DFT results

Task: estimate the PBEsol result for the (10-10) facet of Sc-Pd-Ga compound Sc2PdGa3 in P6_3/mmc (13.7 Å thick film).
Answer: work function 3.6 eV

Q: What does PET-OMat-S (machine-learned potential) give for the (100) surface of BaRh2Zn2 in I4/mmm (4.5 Å film)?
A: The γ_surf is 0.8 J m-2.

Task: estimate the r2SCAN result for N_B (6-fold site) in Ru2B3 (ruthenium boride) in P6_3/mmc (on 1 of 24 sublattice sites).
Answer: a 2.920 Å, unit-cell parameter c 12.68 Å, average distance from the dopant site to its 6 nearest neighbors 2.162 Å and ΔV/V (per-atom volumes) 0.082 %

Q: What does HSE06 give for the (11-20) facet of KZnP (potassium zinc phosphide) in P6_3/mmc (4.0 Å thick film)?
A: The conduction band minimum below the vacuum level is 1.3 eV.

Q: What does HISS give for the (110) facet of Ca2Ge3O8 in C2/m (15.4 Å thick film)?
A: The conduction band minimum below the vacuum level is 2.7 eV.

Q: What does HSE06 give for the (110) facet of Sc-Ru-Zn compound Sc2RuZn2 in I4/mmm (4.5 Å thick film) (remark: doubtful)?
A: The density of states N(E) averaged over approximately EF ± 0.2 eV is 0.623 states/eV per atom.

Task: estimate the r2SCAN result for the (11-20) facet of Fe2Si (iron silicide) in P-3m1 (3.9 Å thick film) (remark: doubtful: it includes the strain energy of another functional's geometry).
Answer: γ_surf 1.7 J m-2

Task: estimate the PET-MAD-S 1.6 (machine-learned potential) result for Y2PtTe (yttrium platinum telluride) in R-3m.
Answer: bulk modulus B 64 GPa

Task: estimate the HSE06+D3 result for a 2D sheet of CdHgAsBr in Pmma (1-layer slab).
Answer: calculated smallest direct gap 2.334 eV

Task: estimate the r2SCAN result for Y substituting for Zr in HfZrNi2Ge4 in P4mm (1 in 4).
Answer: a 3.819 Å, unit-cell parameter c 8.905 Å, average distance from the dopant site to its 12 nearest neighbors 2.959 Å and ΔV/V (per-atom volumes) 1.600 %

Q: What does LDA give for the (101) facet of Pd-Au-Al compound Pd2Au2Al in I4/mmm (8.6 Å thick film)?
A: The γ_surf is 2.0 J m-2.

Task: estimate the r2SCAN result for ScPt2Si (scandium platinum silicide) in Cmcm.
Answer: bulk modulus B 189 GPa

Q: What does BEEF-vdW give for the (001) facet of Mg-Au-Al compound Mg8AuAl2 in Immm (7.1 Å thick film)?
A: The γ_surf is 0.8 J m-2.

Task: estimate the PBEsol result for the (010) facet of CaTi2N3 (calcium titanium nitride) in Immm (6.2 Å thick film).
Answer: density of states N(E) averaged over approximately EF ± 0.2 eV 0.303 states/eV per atom

Q: What does HSE06 give for Ni_Pt (next to 2 Ag and 10 Pt) in Pt-Ag compound Pt13Ag3 in P-6m2 (on 1 of 26 sublattice sites) (remark: doubtful: it includes the strain energy of another functional's geometry)?
A: The energy of substitution is -0.5 eV.

Q: What does rVV10 give for a 2D sheet of ordered BiSbS1.5Se1.5 in Pmc2_1 (number of layers: 2)?
A: The electron effective mass is 0.29 m_e.

Q: What does HSE06 give for the (110) facet of Nb-Ru-Zn compound Nb4Ru5Zn in P4/mmm (8.9 Å thick film) (remark: doubtful)?
A: The density of states N(E) averaged over approximately EF ± 0.2 eV is 0.459 states/eV per atom.

Task: estimate the r2SCAN result for the (11-20) facet of ZnCN2 in R-3m (9.7 Å thick film).
Answer: calculated smallest direct gap 2.787 eV

Q: What does LDA give for a 2D sheet of ZrGeSeTe3 in Cmc2_1 (1-layer slab) (remark: doubtful: it includes the strain energy of another functional's geometry)?
A: The E_form is -0.6 eV atom⁻¹.

Q: What does LDA give for the Co-Rh-Al compound CoRh7Al8 in Fd-3m (distant dopant pair)?
A: The density of states N(E) averaged over approximately EF ± 0.4 eV is 0.369 states/eV per atom.

Task: estimate the r2SCAN result for the (11-20) facet of Sc5C (scandium carbide) in R-3m (8.1 Å thick film).
Answer: work function 3.1 eV

Task: estimate the CAM-B3LYP result for Fr3K2AgSbP in R3m.
Answer: calculated band-gap energy 3.6 eV

Q: What does r2SCAN give for the (110) facet of Pt-Ni compound Pt3Ni7 in Pmm2 (4.2 Å thick film)?
A: The magnetic moment per atom is 0.8 μ_B/atom.

Q: What does r2SCAN give for Ni_S in β-GaS (on 1 of 16 sublattice sites) (remark: doubtful: it includes the strain energy of another functional's geometry)?
A: The energy of substitution is 3.4 eV.